{"compound": "substrate-free ZrO2 film 8 cation layers thick, cut parallel to the (100) plane of the tetragonal P42/nmc crystal", "system": "bare surfaces, 1 × 2 lateral supercell, indices for lattice parameters 3.6, 3.6 and 5.2 Å", "method": "r2SCAN+rVV10", "remark": "this method missed its lab check; it may have no barrier to the lower form; only metastable", "change from the bulk in the spacing between cation layers 1 and 2 (counted from the face with the higher vacuum level) [%]": -16.9, "change from the bulk in the spacing between cation layers 2 and 3 (counted from the face with the higher vacuum level) [%]": 10.9, "change from the bulk in the spacing between cation layers 3 and 4 (counted from the face with the higher vacuum level) [%]": -5.6, "change from the bulk in the spacing between cation layers 4 and 5 (counted from the face with the higher vacuum level) [%]": 6.9, "change from the bulk in the spacing between cation layers 5 and 6 (counted from the face with the higher vacuum level) [%]": -8.5, "change from the bulk in the spacing between cation layers 6 and 7 (counted from the face with the higher vacuum level) [%]": 18.4}
{"compound": "free-standing HfO2 slab (parent phase: monoclinic P21/c, orientation: (-111), cation layers: 5)", "system": "lateral cell dimensions optimized, as-cut areas used, no adsorbates", "method": "r2SCAN+rVV10", "remark": "this method missed its lab check", "change from the bulk in the spacing between cation layers 1 and 2 (counted from the surface, mean of both faces) [%]": 1.0, "change from the bulk in the spacing between cation layers 2 and 3 (counted from the surface, mean of both faces) [%]": 0.8}